{"compound": "o-HfO2", "space_group": "#29", "system": "La_Hf, charge 0, spin 1/2, about C1 symmetry, nucleus: O with 3 Hf at 2.04 to 2.14 Å, 4.55 Å from the atom with the most spin", "method": "PBEsol on HSE06 geometries", "remark": "a lower, rearranged state exists; the electron may be partly the host's own", "isotropic ¹⁷O hyperfine coupling a [MHz]": -1.95, "axial ¹⁷O hyperfine coupling b (A∥ = a + 2b) [MHz]": -5.66, "quadrupole coupling eQVzz/h of ¹⁷O [MHz]": 1.16, "net spin on the atom (in its Voronoi cell) [electrons]": 0.035}
{"compound": "wurtzite ZnO", "system": "(v_O–Cu_Zn) defect complex, charge 0, spin 1/2, about Cs symmetry, nucleus: O with 4 Zn at 1.97 to 2.01 Å, 3.12 Å from the atom with the most spin", "method": "DD-PBE0 on HSE06 geometries", "remark": "this charge is never the stable one", "isotropic ¹⁷O hyperfine coupling a [MHz]": -1.76, "axial ¹⁷O hyperfine coupling b (A∥ = a + 2b) [MHz]": -1.08, "net spin on the atom (in its Voronoi cell) [electrons]": 0.005}
{"compound": "alpha-Al2O3", "space_group": "#167", "system": "(Cu_i–N_O) defect complex, charge -1, spin 1/2, about C1 symmetry, nucleus: O with 4 Al at 1.87 to 1.99 Å, 1.91 Å from the atom with the most spin", "method": "DD-PBE0 on HSE06 geometries", "remark": "this charge is never the stable one", "isotropic ¹⁷O hyperfine coupling a [MHz]": -25.3, "axial ¹⁷O hyperfine coupling b (A∥ = a + 2b) [MHz]": -2.25, "quadrupole coupling eQVzz/h of ¹⁷O [MHz]": 2.89, "net spin on the atom (in its Voronoi cell) [electrons]": 0.015}
{"compound": "baddeleyite (ZrO2)", "system": "(v_O–Ca_Zr) defect complex, charge +1, spin 1/2, on the O site with 3 Zr at a mean 2.09 Å, about C1 symmetry, nucleus: O with 2 Zr at 2.15 to 2.25 Å and 1 Ca at 2.27 Å, with the most spin", "method": "hybrid DFT (HSE06)", "remark": "this charge is never the stable one", "isotropic ¹⁷O hyperfine coupling a [MHz]": -45.0, "axial ¹⁷O hyperfine coupling b (A∥ = a + 2b) [MHz]": -123, "quadrupole coupling eQVzz/h of ¹⁷O [MHz]": -14.7, "field-gradient asymmetry η": 0.05, "net spin on the atom (in its Voronoi cell) [electrons]": 0.836, "net s spin on the atom (in its PAW sphere) [electrons]": 0.012}
{"compound": "hafnon (HfSiO4)", "system": "Co_Hf, charge -1, spin 2, about C2v symmetry, nucleus: O with 1 Si at 1.63 Å, 1 Co at 2.03 Å and 1 Hf at 2.23 Å, 2.03 Å from the atom with the most spin, mean of 2 alike", "method": "hybrid DFT (HSE06)", "isotropic ¹⁷O hyperfine coupling a [MHz]": -17.0, "axial ¹⁷O hyperfine coupling b (A∥ = a + 2b) [MHz]": -2.73, "net spin on the atom (in its Voronoi cell) [electrons]": 0.085, "net s spin on the atom (in its PAW sphere) [electrons]": 0.008, "net p spin on the atom (in its PAW sphere) [electrons]": 0.072}
{"compound": "beta-Ga2O3", "system": "(Sn_Ga–Fe_Ga) defect complex, charge +1, spin 5/2, on the Ga site with 6 O at a mean 2.00 Å and the Ga site with 6 O at a mean 2.00 Å, about C1 symmetry, nucleus: O with 2 Ga at 1.84 Å and 1 Fe at 1.93 Å, 1.93 Å from the atom with the most spin", "method": "r²SCAN on HSE06 geometries", "remark": "in a test radical the isotropic part was over 25% off the all-electron value", "isotropic ¹⁷O hyperfine coupling a [MHz]": -18.8, "axial ¹⁷O hyperfine coupling b (A∥ = a + 2b) [MHz]": -1.87}
{"compound": "hexagonal La2O3", "space_group": "#164", "system": "(v_O–N_O) defect complex, charge 0, spin 1/2, on the O site with 6 La at a mean 2.73 Å and the O site with 4 La at a mean 2.39 Å, about Cs symmetry, nucleus: O with 4 La at 2.30 to 2.45 Å, 2.3 Å from the atom with the most spin", "method": "DD-PBE0 on HSE06 geometries", "isotropic ¹⁷O hyperfine coupling a [MHz]": -4.70, "axial ¹⁷O hyperfine coupling b (A∥ = a + 2b) [MHz]": -0.71, "quadrupole coupling eQVzz/h of ¹⁷O [MHz]": -0.41, "net spin on the atom (in its Voronoi cell) [electrons]": 0.005}
{"compound": "HfZrO4", "space_group": "#7", "system": "(F_O–Al_Hf) defect complex, polar orthorhombic phase, Hf and Zr in alternate (001) planes, charge +1, spin 1/2, on the O site with 2 Hf and 1 Zr at a mean 2.11 Å, about C1 symmetry, nucleus: O with 1 Al at 1.96 Å, 1 Zr at 2.43 Å and 1 Hf at 2.46 Å, with the most spin", "method": "PBEsol on HSE06 geometries", "remark": "a lower, rearranged state exists", "isotropic ¹⁷O hyperfine coupling a [MHz]": -29.4, "axial ¹⁷O hyperfine coupling b (A∥ = a + 2b) [MHz]": -99.4, "quadrupole coupling eQVzz/h of ¹⁷O [MHz]": -9.79, "net spin on the atom (in its Voronoi cell) [electrons]": 0.677}
{"compound": "B1 MgO", "system": "(v_O–Li_Mg) defect complex, charge 0, spin 1/2, about C4v symmetry, nucleus: O with 6 Mg at 2.09 to 2.11 Å, 6.33 Å from the atom with the most spin, mean of 4 alike", "method": "PBEsol on HSE06 geometries", "isotropic ¹⁷O hyperfine coupling a [MHz]": -1.99, "axial ¹⁷O hyperfine coupling b (A∥ = a + 2b) [MHz]": -0.13, "quadrupole coupling eQVzz/h of ¹⁷O [MHz]": -0.08, "net spin on the atom (in its Voronoi cell) [electrons]": 0.001}
{"compound": "rutile SnO2", "space_group": "#136", "system": "W_Sn, charge +1, spin 1/2, about D2h symmetry, nucleus: O with 1 W at 1.99 Å and 2 Sn at 2.10 to 2.11 Å, 1.99 Å from the atom with the most spin, mean of 4 alike", "method": "DD-PBE0 on HSE06 geometries", "remark": "sensitive to the k-mesh", "isotropic ¹⁷O hyperfine coupling a [MHz]": 2.38, "axial ¹⁷O hyperfine coupling b (A∥ = a + 2b) [MHz]": -2.91, "quadrupole coupling eQVzz/h of ¹⁷O [MHz]": 4.01, "net spin on the atom (in its Voronoi cell) [electrons]": 0.033}
{"compound": "zircon (ZrSiO4)", "system": "(v_O–Al_Si) defect complex, charge 0, spin 1/2, about Cs symmetry, nucleus: O with 1 Al at 1.71 Å and 2 Zr at 2.12 to 2.14 Å, 1.71 Å from the atom with the most spin", "method": "DD-PBE0 on HSE06 geometries", "isotropic ¹⁷O hyperfine coupling a [MHz]": -30.7, "axial ¹⁷O hyperfine coupling b (A∥ = a + 2b) [MHz]": -8.14, "net spin on the atom (in its Voronoi cell) [electrons]": 0.054}
{"compound": "α-quartz SiO2", "system": "(Li_i–Ge_Si) defect complex, charge 0, spin 1/2, about C1 symmetry, nucleus: O with 1 Si at 1.61 Å, 1 Li at 1.83 Å and 1 Ge at 2.01 Å, 2.01 Å from the atom with the most spin", "method": "hybrid DFT (HSE06)", "remark": "this charge is never the stable one", "isotropic ¹⁷O hyperfine coupling a [MHz]": -156, "axial ¹⁷O hyperfine coupling b (A∥ = a + 2b) [MHz]": -31.7, "quadrupole coupling eQVzz/h of ¹⁷O [MHz]": -3.50, "field-gradient asymmetry η": 0.83, "net spin on the atom (in its Voronoi cell) [electrons]": 0.194, "net s spin on the atom (in its PAW sphere) [electrons]": 0.018}
{"compound": "rutile GeO2", "space_group": "P42/mnm", "system": "As on Ge's site next to Si on Ge's site, charge 0, spin 1/2, about C2v symmetry, nucleus: O with 2 Ge at 1.87 to 1.90 Å and 1 As at 1.95 Å, 1.95 Å from the atom with the most spin, mean of 2 alike", "method": "hybrid DFT (HSE06)", "remark": "this charge is never the stable one", "isotropic ¹⁷O hyperfine coupling a [MHz]": -105, "axial ¹⁷O hyperfine coupling b (A∥ = a + 2b) [MHz]": -16.0, "quadrupole coupling eQVzz/h of ¹⁷O [MHz]": 8.36, "field-gradient asymmetry η": 0.07, "net spin on the atom (in its Voronoi cell) [electrons]": 0.098, "net s spin on the atom (in its PAW sphere) [electrons]": 0.012}
{"compound": "cubic Y2O3", "system": "Cu_Y, charge +2, spin 1, on the Y site with 6 O at a mean 2.28 Å, about C1 symmetry, nucleus: O with 3 Y at 2.30 to 2.36 Å, with the most spin, mean of 2 alike", "method": "PBEsol on HSE06 geometries", "remark": "a lower, rearranged state exists", "isotropic ¹⁷O hyperfine coupling a [MHz]": -11.3, "axial ¹⁷O hyperfine coupling b (A∥ = a + 2b) [MHz]": -42.0, "quadrupole coupling eQVzz/h of ¹⁷O [MHz]": -10.1, "net spin on the atom (in its Voronoi cell) [electrons]": 0.621}